1. TiRh$_6$Al (P4/mmm): r2SCAN meta-GGA states at the Fermi level per eV per atom of its element (Ti 3d) 0.60, states at the Fermi level per eV per atom of its element (Rh 4d) 0.80, states at the Fermi level per eV per atom of its element (Al 3p) 0.11
2. Na$_2$Y$_2$HfS$_6$ (C2/m): r2SCAN meta-GGA cohesive energy with spin-orbit coupling 5.13 eV/atom
3. Hf$_4$GeSiC$_2$ (P$\bar{6}$m2): r2SCAN meta-GGA interband ε2 (3 eV) 15, interband ε2 (5 eV) 7.9
4. BaMg2P2 (P-3m1): r²SCAN + spin-orbit coupling valence split off energy 0.079 eV, valence spin splitting 0.00 meV, valence spin splitting coefficient α 0.00 eV Å, conduction spin splitting 0.00 meV, conduction spin splitting coefficient α 0.00 eV Å
5. Ba₂FeSnO₆ (Fm3̄m, No. 225): r²SCAN+U net moment 0.4 μB/atom
6. Y$_2$V$_2$Co$_{15}$ (R$\bar{3}$m): r2SCAN meta-GGA mean Bader basin volume (Y) 14.1 Å³, mean Bader basin volume (V) 10.3 Å³, mean Bader basin volume (Co) 12.9 Å³
7. C$_{30}$H$_{14}$CuF$_8$O$_4$ (P$\bar{1}$): r²SCAN+rVV10 effective density of valence states at 300 K 6.3e+20 per cm³, distance to the next valence band of its spin 0.47 eV, distance to the valence top of the other spin 0.42 eV
8. La6Ni2Rh (P21/c): r2SCAN meta-GGA mean Bader charge (La) 0.84 e, mean Bader charge (Ni) -1.64 e, mean Bader charge (Rh) -1.74 e